Computed values

Ti3IrO (titanium iridium oxide) in No. 140 by optPBE-vdW -> density of states within about 0.4 eV of the Fermi level 0.837 states/eV per atom
TiRuIr2O8 (titanium ruthenium iridium oxide) in No. 44 by DFT (PBEsol) -> longitudinal speed of sound in a polycrystal 6.796 km/s, transverse speed of sound in a polycrystal 3.302 km/s, elastic Debye temperature 504.9 K
Sc7AlN8 in Pmmm, neutral N vacancy (site 3 of 4), 32-atom cell by OFR2 -> theoretical widest gap near the Fermi level 0.201 eV, theoretical gap between filled and empty levels 0.000 eV
Ir-In compound Ir2In5 in No. 15 by BEEF-vdW (remark: doubtful: it includes the strain energy of another functional's geometry) -> formation energy -0.10 eV per atom